According to HSE06 ΔSCF on r2SCAN+rVV10 geometries, an F atom (bonded to Si, and to Hf of the surface) of intact adsorbed SiF4 on hydroxylated monoclinic HfO2(001), with 7.6 bridging OH per nm² (coverage 0.95 per nm²) (remark: its lab check passed, but had no case like this) has a core-level F 1s binding energy (from the vacuum level of the adsorbate-free surface, calibrated to one measured line) of 690.63 eV.
At the HSE06 ΔSCF on r2SCAN+rVV10 geometries level, an F atom (bonded to W; F-W 1.83 Å) of intact adsorbed WF6 on AlN(0001) with a 3:4 ratio of adsorbed F to top-layer Al (coverage = 1.00/nm2) (remark: its lab check passed, but had no case like this; the slab has an unscreened polarization field; the slab's own field lowers the top's lines by roughly 0.55 eV against the substrate's; a bond of the surface opens; less sure, as electrons probably drifted into a level that the hole pulls down) shows a core-level F 1s binding energy (from the vacuum level of the adsorbate-free surface, calibrated to one measured line) of 692.89 eV.
According to HSE06 ΔSCF on r2SCAN+rVV10 geometries, an F atom (bonded to Zn of the surface) of reacted ClF3 (split into ClF2 (on O and Zn) and F (on Zn)) on hydroxylated wurtzite ZnO(0001), with 5.6 bridging OH per nm² (coverage 0.92 per nm²) (remark: its lab check passed, but had no case like this; the slab has an unscreened polarization field; the slab's own field lowers the top's lines by roughly 0.2 eV against the substrate's; other products may be lower) has a core-level F 1s binding energy (from the vacuum level of the adsorbate-free surface, calibrated to one measured line) of 686.59 eV.
At the r2SCAN ΔSCF on r2SCAN+rVV10 geometries level, an F atom (bonded to 3 La of the surface) of reacted SF6 (split into F4S (on La) and 2 × F (on La)) on bare hexagonal La2O3(0001) (coverage 0.83 per nm²) (remark: its lab check passed, but had no case like this; other products may be lower; a little less sure, as it converged slowly) shows a core-level F 1s binding energy (from the vacuum level of the adsorbate-free surface, calibrated to one measured line) of 688.16 eV.